{"compound": "M-phase (P21/c) Hf0.5Zr0.5O2 (011) film with 8 layers of metal ions and vacuum on both sides", "system": "alternating Hf and Zr planes, +3% biaxial strain, clean surfaces", "method": "one-shot HSE06 on r2SCAN+rVV10 orbitals and geometries", "remark": "not checked against measurements", "surface energy (mean of both faces, relative to the equally strained crystal) [J m-2]": 1.41, "relative energy (unstrained monoclinic P21/c bulk taken as zero) [meV per cation]": 490.2, "parent-crystal energy at the film's strain, referenced to the bulk monoclinic P21/c phase at zero strain [meV per cation]": 52.5}
{"compound": "T-phase (P42/nmc) ZrO2 (112) film with 8 layers of metal ions and vacuum on both sides", "system": "indexed in a 3.6 × 3.6 × 5.2 Å basis, double-sided replacement of oxygen with NH, 3 per side per 37 Å² cell", "method": "one-shot HSE06 on r2SCAN+rVV10 orbitals and geometries", "remark": "not checked against measurements", "surface energy (mean of both faces, relative to the crystal and free NH3 and H2O at 0 K) [J m-2]": 2.65, "relative energy (references: monoclinic P21/c bulk, free NH3 and free H2O, 0 K) [meV per cation]": 859.9, "energy of the parent bulk crystal relative to the bulk monoclinic (P21/c) phase [meV per cation]": 96.6, "reaction energy relative to the bare film per O replaced by NH, with NH3 consumed and H2O released (negative if favorable) [eV]": 0.800}
{"compound": "free-standing (100) slab of antipolar orthorhombic (Pbca) HfO2 with 2 cation layers", "system": "10.0 x 5.2 x 5.0 Å reference cell for hkl, uncovered surfaces", "method": "one-shot HSE06 on r2SCAN+rVV10 orbitals and geometries", "remark": "not checked against measurements", "surface energy (mean of both faces) [J m-2]": 1.78, "relative energy ΔE referenced to monoclinic P21/c bulk [meV per cation]": 1521.6, "energy of the parent bulk crystal relative to the bulk monoclinic (P21/c) phase [meV per cation]": 56.9}